Cs₄MgP₂ (cesium magnesium phosphide) (R-3m, #166)
functional: PET-OMAD-S+D3(BJ) (machine-learned potential)
bulk elastic modulus: 15 GPa

Y₄TaN₅ (yttrium tantalum nitride) (I4, #79)
functional: DFT (PBEsol)
bulk elastic modulus: 171 GPa

YCu₂Si₂ (yttrium copper silicide) (Fmmm, #69)
functional: r2SCAN meta-GGA
bulk elastic modulus: 125 GPa

Ca₂Sn₂Se₃S (I4/mmm, #139)
functional: PET-MAD-S 1.6+D3(BJ) (machine-learned potential)
bulk elastic modulus: 56 GPa

intermetallic TiTaMo₂ (Cmcm, #63)
functional: EAM (force field)
bulk elastic modulus: 200 GPa

Ca₂HFCl₂ (P-4m2, #115)
functional: r²SCAN+D3(BJ)
bulk elastic modulus: 56 GPa

intermetallic Ca₂PdAu (P2₁/m, #11)
functional: SevenNet-0 (machine-learned potential)
bulk elastic modulus: 47 GPa

Ba2IrNiZn6 (R-3m)
functional: DFT (PBEsol)
bulk elastic modulus: 64 GPa

SrZn₂F₆ (strontium zinc fluoride) (P-31m, #162)
functional: DFT (PBEsol)
bulk elastic modulus: 74 GPa

SrMgZnSb₂O₈ (P3, #143)
functional: MACE-MPA-0 (machine-learned potential)
bulk elastic modulus: 64 GPa

GaPOS₃ (P1, #1)
functional: DFT (PBEsol)
bulk elastic modulus: 26 GPa

iron digermanide (P4₂/mnm, #136)
functional: DFT (PBEsol)
bulk elastic modulus: 131 GPa

intermetallic Nb₃Mo₄ (R-3, #148)
functional: MACE-MPA-0 (machine-learned potential)
bulk elastic modulus: 265 GPa

La5TlS4 (I4/m)
functional: PET-MAD-S 1.6 (machine-learned potential)
bulk elastic modulus: 74 GPa

SrAsP2 (P-1)
functional: r2SCAN meta-GGA
bulk elastic modulus: 48 GPa

NbMoCr3C2 (Cm)
functional: PET-OMat-S (machine-learned potential)
bulk elastic modulus: 283 GPa

Mo2AsP2 (Cm)
functional: PET-MAD-S 1.6 (machine-learned potential)
bulk elastic modulus: 159 GPa

intermetallic CoNi₃ (R-3m, #166)
functional: DFT (PBEsol)
bulk elastic modulus: 235 GPa

intermetallic TiW₂Mn (F-43m, #216)
functional: DFT (PBEsol)
bulk elastic modulus: 257 GPa

CoNiCu3 (I4mm)
functional: PET-OMat-S (machine-learned potential)
bulk elastic modulus: 161 GPa

intermetallic Nb₂RhAl₃ (P6₃/mmc, #194)
functional: HSE06 hybrid DFT
bulk elastic modulus: 178 GPa

PdNi3 (C2/m)
functional: r2SCAN meta-GGA
bulk elastic modulus: 192 GPa

Al₂SnTe (aluminum tin telluride) (I-42d, #122)
functional: MACE-MPA-0 (machine-learned potential)
bulk elastic modulus: 45 GPa

Ni2InSn2 (Pmmn)
functional: DFT (PBEsol)
bulk elastic modulus: 105 GPa